{"formula": "a-InGaZnO₄", "case": "Zn atom (bonded to 4 O; 3.50 Å from the defect) at interstitial H (charge -1; as H on metal; nearest metals Ga at 1.7 Å, Zn at 1.7 Å, Ga at 3.0 Å, In at 3.3 Å and Ga at 3.4 Å)", "xc": "LAK on r²SCAN geometries", "remark": "such values missed their lab check; a learned potential made the glass; the structure isn't a minimum in HSE06; usually not the lowest form at this charge", "⁶⁷Zn quadrupolar coupling constant C_Q [MHz]": 32.0}